DFT results

r2SCAN ΔSCF on r2SCAN+rVV10 geometries run on α-cristobalite SiO₂ (101) with silanol number α_OH = 4.9 nm⁻² (single silanols), surface O atom (bonded to Si, and to Si of the adsorbate; 0.3 Å below the adsorbate-free surface's top heavy atom) beside the adsorbed product of the step O-SiMe(OMe)2* + O3 → O-Si(OMe)2(OOOMe)* (earlier: SiMe(OMe)3 binds at O-H and loses OMe as MeOH), coverage 0.61 per nm² (remark: its lab check passed, but had no case like this; the product may have lower forms) finished: binding energy E_b of the oxygen 1s level with respect to the vacuum level of the surface without adsorbates (calibrated to one measured line) = 538.28 eV, O 1s chemical shift referenced to the substrate's own O 1s line = 0.31 eV, initial-state contribution to the O 1s core-level shift relative to the substrate peak = 0.28 eV, ΔBE_final(O 1s) vs. substrate peak = 0.03 eV